{"formula": "the reaction SiH3CH3* → CH3* + SiH3* on Si-terminated tetragonal MoSi2(112) precovered with 1.8 C6H6 per nm²", "case": "1.65 nm² cell", "xc": "r2SCAN+rVV10//rev-vdW-DF2", "remark": "not checked against measurements; an adsorbed state may be short-lived", "reaction energy (each species adsorbed separately) [eV]": -0.59}
{"formula": "dissociation of adsorbed H2O into adsorbed OH and H on Rh(211) at an EtCp precoverage of 1.7 nm⁻²", "case": "1.78 nm² surface supercell", "xc": "RPBE//rev-vdW-DF2", "remark": "not checked against measurements", "reaction energy (each species adsorbed separately) [eV]": -0.38}
{"formula": "reaction SiH2I2* → SiH2I* + I* on Si-terminated PtSi(011) (axes b < a < c) precovered with 3.8 CH3 per nm²", "case": "1.58 nm² surface supercell", "xc": "r2SCAN+rVV10//rev-vdW-DF2", "remark": "not checked against measurements", "reaction energy (each species adsorbed separately) [eV]": -1.83}
{"formula": "clean (001) surface of germanium with 2×1 periodicity", "case": "reaction BH3(g) → BH2* + H* (dissociative adsorption; BH2 goes to the Ge atom and H to the Sn atom) at neighbouring atoms of two dimers in one row (bare Ge and bare Sn), surface cell area 2.56 nm²", "xc": "r2SCAN+rVV10", "remark": "not checked against measurements", "reaction energy (from the separated reactants to the product) [eV]": -0.88}
{"formula": "amorphous Si-O-C network in which 9% of the atoms are C and none are H (model stoichiometry Si42C10O64)", "case": "reaction Si-C + CH3OH → Si-OCH3 + H-C of one molecule with one Si-C bond, one 1.94 Å bond chosen for a low-energy saddle point, first shell 3 O + 1 C around the attacked Si and 4 Si around the leaving C, whose remaining bonds make angles of 106°, 110° and 114° with that bond", "xc": "rev-vdW-DF2 on r2SCAN+rVV10 geometries", "remark": "the same calculation in r2SCAN+rVV10 missed its lab check on reaction energies; the glass is a bond-switching model", "reaction energy (from the free gas and the empty glass, negative if favourable) [eV]": -0.94}
{"formula": "the reaction SiHF2* → SiHF* + F* on Si/Ti-terminated Ti5Si3(0001)", "xc": "RPBE//rev-vdW-DF2", "remark": "not checked against measurements; the program warned about an electronic state", "reaction energy (each species adsorbed separately) [eV]": -0.52}
{"formula": "Ge(110) covered by 1 ML H (one per top Ge atom)", "case": "etch step (*Ge)(*GeH)GeBr2 + Br2(g) → (*Ge)GeBr3 + *GeHBr (Br2 breaking the Ge-Ge chain bond; once the site has reacted with 1 HBr), surface unit cell of 1.36 nm²", "xc": "RPBE//r2SCAN+rVV10", "remark": "not checked against measurements; other bonds change too", "reaction energy (from the separated reactants to the product) [eV]": -1.52}
{"formula": "CH3CH2I* dissociating to CH3CHI* + H* on Ir(111) at 2.5 Me-amd/nm²", "case": "1.61 nm² cell, Me-amd: N,N'-dimethylacetamidinate", "xc": "optB88-vdW//rev-vdW-DF2", "remark": "not checked against measurements", "reaction energy (each species adsorbed separately) [eV]": -0.27}
{"formula": "cyclo[C(CH3)(NCH3)N(CH3)Si]* ring-opening to SiN(C(CH3)(NCH3))(CH3)* over Ni(111)", "xc": "RPBE//rev-vdW-DF2", "remark": "not checked against measurements; a bond is so stretched that an adsorbate may be little more than its pieces", "reaction energy (each species adsorbed separately) [eV]": -1.08}
{"formula": "the reaction Ni(acac)2* + H* → Ni(acac)* + Hacac* on Al-terminated Ni2Al3(10-11)", "case": "Hacac: acetylacetone (enol), acac: acetylacetonate", "xc": "RPBE//rev-vdW-DF2", "remark": "this method puts whole depositions too far uphill", "reaction energy (each species adsorbed separately) [eV]": -0.74}
{"formula": "reaction Hf(N(CH3)2)2(NH3)* → Hf(HN(CH3)2)(N(CH3)2)(NH2)* on Hf/N-terminated HfN(100)", "xc": "r2SCAN+rVV10//rev-vdW-DF2", "remark": "this method puts whole depositions too far uphill", "reaction energy (each species adsorbed separately) [eV]": -0.02}
{"formula": "reaction Al(CH3CH(CH2)CH3)2(dmap)* → Al(CH3CH(CH2)CH3)(dmap)* + CH3CH(CH2)CH3* on Al/Cu-terminated η2-CuAl(001) (axes b < c < a)", "case": "dmap: 1-dimethylamino-2-propoxide", "xc": "RPBE//rev-vdW-DF2", "remark": "this method puts whole depositions too far uphill", "reaction energy (each species adsorbed separately) [eV]": -0.56}
{"formula": "amorphous phase of HfSiO4", "case": "reaction Si-O + HBr → Si-Br + H-O of one molecule with one Si-O bond, minimum from a search over such bonds", "xc": "rev-vdW-DF2 on r2SCAN+rVV10 geometries", "remark": "the same calculation in r2SCAN+rVV10 missed its lab check on reaction energies; a learned potential made the glass; the search is unsure in glasses with a metal; the attacked bond doesn't fully break", "reaction energy (from the free gas and the empty glass, negative if favourable) [eV]": -0.31}
{"formula": "SiH3Cl* → SiH3* + Cl* on Ni/Si-terminated NiSi(111) with 2.6 preadsorbed PF3 per nm²", "case": "1.16 nm² surface supercell", "xc": "RPBE//rev-vdW-DF2", "remark": "not checked against measurements; an adsorbed state may be short-lived", "reaction energy (each species adsorbed separately) [eV]": -1.28}
{"formula": "MoN(PF3)* → MoN* + PF3* on the Mo/N-terminated β-Mo2N(001) surface", "xc": "optB88-vdW//rev-vdW-DF2", "remark": "this method puts whole depositions too far uphill; a ligand is bound by another atom than usual", "reaction energy (each species adsorbed separately) [eV]": 0.11}
{"formula": "Al(C2H5)Cl2* → Al(C2H5)Cl* + Cl* on Al/Ru-terminated RuAl(110)", "xc": "optB88-vdW//rev-vdW-DF2", "remark": "this method puts whole depositions too far uphill", "reaction energy (each species adsorbed separately) [eV]": 0.16}
{"formula": "the reaction H2O* + I* → HI* + OH* on Al/Cu-terminated θ-CuAl2(101)", "xc": "r2SCAN+rVV10//rev-vdW-DF2", "remark": "not checked against measurements", "reaction energy (each species adsorbed separately) [eV]": 0.93}
{"formula": "the reaction MoF6* → MoF5* + F* on Mo(110) precovered with 10.7 F per nm²", "case": "1.12 nm² cell", "xc": "r2SCAN+rVV10//rev-vdW-DF2", "remark": "this method puts whole depositions too far uphill; the layer rearranges into a higher form than its reference, and a lower one may exist; an adsorbed state may be short-lived; it may split as it lands; the layer has a lower arrangement that the search missed", "reaction energy (each species adsorbed separately) [eV]": -1.27}
{"formula": "reaction AlH(Me-amd)* → AlH* + Me-amd* on Al-terminated NiAl(100)", "case": "Me-amd: N,N'-dimethylacetamidinate", "xc": "RPBE//rev-vdW-DF2", "remark": "this method puts whole depositions too far uphill", "reaction energy (each species adsorbed separately) [eV]": -0.43}
{"formula": "SiI(ads) → I(ads) + Si(ads) on CoSi2(110) (Co/Si termination)", "xc": "rev-vdW-DF2", "remark": "not checked against measurements", "reaction energy (each species adsorbed separately) [eV]": 0.08}
{"formula": "α-cristobalite SiO2(101) slab with 4.9 single Si–OH groups per square nanometer of surface", "case": "reaction O-InMe2* + OH → O-InMe(OH)* + Me (ligand's substitution by a radical; following O-H* + InMe3 → O-InMe2* + CH4; the grafted In is bonded to one O and one OH of the surface), 1.63 nm² surface cell", "xc": "HSE06-D3(BJ)//r2SCAN+rVV10", "remark": "not checked against measurements", "reaction energy (from the separated reactants to the separated products) [eV]": -1.24, "reaction energy (from the separated reactants to the separated products, at the best site found) [eV]": -1.37, "reaction energy (from the separated reactants to the adsorbed products, before desorption) [eV]": -1.51, "desorption energy of the gaseous product [eV]": 0.27}
{"formula": "amorphous phase of SrTiO3", "case": "reaction Sr-O + H2 → Sr-H + H-O of one molecule with one Sr-O bond, attack at Sr in 7-fold O coordination, breaking a typical 2.59 Å bond to O, which has 1 Ti and 3 Sr nearest neighbors and bond angles of 89°, 97° and 110° with that bond", "xc": "PBE0-D3(BJ) on r2SCAN+rVV10 geometries", "remark": "the same calculation in r2SCAN+rVV10 missed its lab check on reaction energies; a learned potential made the glass; other bonds change too; the search is unsure in glasses with a metal; reducing the cations instead may be far more favourable; the attacked bond doesn't fully break", "reaction energy (from the free gas and the empty glass, negative if favourable) [eV]": 1.06}
{"formula": "CH3CCCCH2* → CH3CC* + CH2C* on the Al/Rh-terminated RhAl(110) surface with 15.8 preadsorbed Al atoms/nm²", "case": "1.01 nm² surface supercell", "xc": "RPBE//rev-vdW-DF2", "remark": "not checked against measurements; the surface itself rearranges", "reaction energy (each species adsorbed separately) [eV]": 0.68}
{"formula": "Si(100)-(2×1):Cl with one Cl per dimer atom", "case": "etch step (*Si)2(*SiCl)SiCl → the surface without it + SiCl2(g) (SiCl2 leaving, with its neighbour's Cl; doped with P; P in place of a subsurface Si, two bonds from the site), 1.18 nm² supercell", "xc": "HSE06-D3(BJ)//r2SCAN+rVV10", "remark": "r2SCAN+rVV10 missed its lab check on desorption; a state is metallic, and so sensitive to the k-mesh; for the first to leave a perfect terrace; for very heavy doping, and the dopant's effect is uncertain by about 0.1 eV; its electronic state is in doubt", "reaction energy (to the separated products) [eV]": 5.04}